First-principles data

tetragonal SrMgAgSn2 (I-4m2, no. 119), +3% [001] uniaxial strain
functional: HSE06
lowest optical phonon at the zone centre (negative if imaginary): 48.47 cm⁻¹